DFT results

[transition-state theory on HSE06-D3(BJ)//r2SCAN+rVV10] (101)-oriented alpha-cristobalite SiO2 with a silanol number of 4.9 OH/nm2 (all single silanols), reaction O-Al(iBu)2* + NH3 → O-Al(iBu)(NH2)* + isobutane (co-reactant's ligand exchange; following O-H* + Al(iBu)3 → O-Al(iBu)2* + isobutane; the grafted Al is bonded to one O and one OH of the surface), 1.63 nm² cell (remark: r2SCAN+rVV10 missed its lab check on barriers; a barrierless path may exist): log10 of the rate of crossing the barrier in s⁻¹ (from the gas at 1 Torr, per free site, 300 °C) = 4.2, log10 of the rate of crossing the barrier in s⁻¹ (from the gas at 1 Torr, per free site, 400 °C) = 3.9, log10 of the rate constant of crossing the barrier in s⁻¹ (from the adsorbed state, 100 °C) = 0.9, log10 of the rate constant of crossing the barrier in s⁻¹ (from the adsorbed state, 200 °C) = 3.4, log10 of the rate constant of crossing the barrier in s⁻¹ (from the adsorbed state, 300 °C) = 5.0, log10 of the rate constant of crossing the barrier in s⁻¹ (from the adsorbed state, 400 °C) = 6.1